DFT results

With r2SCAN+rVV10, we obtain for RbEuZnS3 (space group Cmcm) a magnetic moment at the Eu site of 6.31 μB.
Calculations on ScNiRhAu (space group Pmmm) with DFT (r2SCAN) yield a magnetic moment at the Sc site of -0.06 μB, a magnetic moment at the Ni site of 0.51 μB, a magnetic moment at the Rh site of 0.22 μB and a magnetic moment at the Au site of 0.04 μB.